DFT results

crystal & symmetry & system & method & remark & result \\
\hline
VBaO₃ & P2₁/m & - & AM05+U & - & largest on-site spin moment 1.034 Bohr magnetons \\
Ti₃Se₄ & C2/m & [010], [001] shear strain component = +1.2% & r2SCAN-L & doubtful & largest on-site spin moment 0.551 Bohr magnetons \\
NiO & - & two-dimensional (2D) nanosheet & hybrid DFT (HSE06) & - & largest on-site spin moment 0.000 Bohr magnetons \\
PtVSe₃Te & C2/m & - & hybrid DFT (HSE06) & - & largest on-site spin moment 1.849 Bohr magnetons \\
SnNi₄SiO₈ & F4̄3m & spin-parallel state & hybrid DFT (HSE06) & - & largest on-site spin moment 1.703 Bohr magnetons \\
PtPdTm₂Sb₂ & P4̄m2 & - & HISS & - & largest on-site spin moment 2.008 Bohr magnetons \\
Cr2SSe2 & R-3m & - & hybrid DFT (HSE06) & - & largest on-site spin moment 3.177 Bohr magnetons \\
VSe & P6₃/mmc & biaxially strained by +2.4% in the (101̄0) plane & hybrid DFT (HSE06) & not the ground state & largest on-site spin moment 2.740 Bohr magnetons \\
MnRh3O8 & R-3m & - & hybrid DFT (HSE06) & - & largest on-site spin moment 3.035 Bohr magnetons \\
Sr3MgFe2O9 & P-3m1 & -4.5% biaxial strain in the (0001) plane & DFT (r2SCAN) & - & largest on-site spin moment 2.406 Bohr magnetons; energy difference ΔE with respect to the unstrained lattice 54.08 meV/atom; average in-plane normal stress (+ tensile, − compressive) -18.04 GPa \\
AgNi₃O₄ & Fm3̄m & - & PBE+U & - & largest on-site spin moment 1.650 Bohr magnetons \\
Cu₂CeLa₃O₈ & Amm2 & P = 4 GPa & hybrid DFT (HSE06) & - & largest on-site spin moment 0.042 Bohr magnetons \\